Simulation summary

| formula | space group | system | method | E_strained − E_unstrained [meV/atom] | σ_uniaxial (tensile > 0) [GPa] |
|---|---|---|---|---|---|
| GeWO5 | Pmma | +1.5% uniaxial strain along [100], other dimensions held | MACE-MPA-0 (machine-learned potential) | 2.709 | 4.960 |